First-principles data

Q: What does optB86b-vdW give for an atomically thin sheet of GeGaSbSe (space group P3m1, no. 156) (1-layer)?
A: The energy of cleavage is 0.34 J/m2.

Task: estimate the r2SCAN+rVV10 result for a sheet of ZrTeS4 (space group P2/m) (4 layers).
Answer: energy of cleavage 0.30 J/m2